ZrIr$_2$Ni (P4/mmm, #123), Ag on the Ni site, substituted fraction x = 1/8
functional: hybrid DFT (HSE06)
remark: doubtful: it includes the strain energy of another functional's geometry
substitution energy: 1.24 eV

AuCuSn$_2$ (P-1, #2), Pd on the Au site (site 1 of 2), substituted fraction x = 1/6
functional: DFT (PBEsol)
substitution energy: -0.69 eV